Computed values

When CrMo2Ir6Zn3 [Cmmm] is calculated with r2SCAN, the average distance from Cr to its 12 nearest neighbors is 2.679 Å.
When CrMo2Rh6Pt3 [C2/m, no. 12] is calculated with r2SCAN, the average distance from Cr to its 12 nearest neighbors is 2.737 Å and the average distance from Mo to its 12 nearest neighbors is 2.719 Å.